Calculated properties

compound; space group; system; theory; remark; result; measured
SrAlInSnO₆; R3; -; evGW0@r2SCAN; -; theoretical band-gap energy 4.2 eV; -
CaCu₂Al; R-3m; -; WC; -; ΔEf -0.2 eV per atom; -
In₃Ga₃S₃Te₂Se; P31m; -; LDA; -; ΔEf -0.4 eV per atom; -
Mg5HgO6; P-6m2; -; r²SCAN; doubtful: the gap is so narrow that the bands may be inverted; reciprocal of the direction-averaged inverse hole effective mass 0.329 m_0; -
Ti₂W; I4/mmm; ε_biax = -1.5% in the (001) plane; vdW-DF2; -; volume per atom 17 Å3/atom; -
ZnTlAlSe₃Te; P1; ε_biax = -1.5% in the (001) plane; r²SCAN; -; "E(ε) − E(0) 2.486 meV per atom; direction-averaged in-plane stress σip (positive for tension) -0.970 GPa"; -
Ir₄In₄AlB; C2/m; -; r2SCAN+D3(BJ); -; volume per atom 17 Å3/atom; -
AuNi₇; Fm-3m; -; EAM (force field); -; lowest optical phonon frequency at Γ (imaginary shown as negative) 92.69 cm-1; -
Bi₃InSe₃Te₃; R3m; -; vdW-DF-cx; doubtful: it includes the strain energy of another functional's geometry; ΔEf -0.3 eV per atom; -
MgHgMo2N4; P-3m1; -; PET-OMat-S (machine-learned potential); -; "elastic stiffness coefficient c11 346.5 GPa; elastic stiffness coefficient c12 136.8 GPa; elastic stiffness coefficient c13 1.61 GPa; elastic stiffness coefficient c33 172.6 GPa; elastic stiffness coefficient c44 -22.75 GPa"; -
MgSe; R3m; +1% [1-100] uniaxial strain; HISS; -; theoretical minimum direct energy gap 4.060 eV; unstrained MgSe (zincblende, F-43m): band gap = 4.0 eV
CdZnS₂; Pmn2₁; -; PBEsol; -; ΔEf -0.7 eV per atom; -
MgTiSe₃; R-3; -; PBEsol+SOC; -; ΔEf -1.1 eV per atom; -
La₂Ag₃NiAl₂; P3m1; -; OFR2; doubtful: it includes the strain energy of another functional's geometry; ΔEf -0.3 eV per atom; -
WFe₅; P-62m; -; r²SCAN; without LO-TO splitting; maximum zone-center phonon frequency (no LO-TO splitting) 303 cm-1; -
YTa2Ru3; P4/mmm; -; optB88-vdW; -; theoretical band-gap energy 0.0 eV; -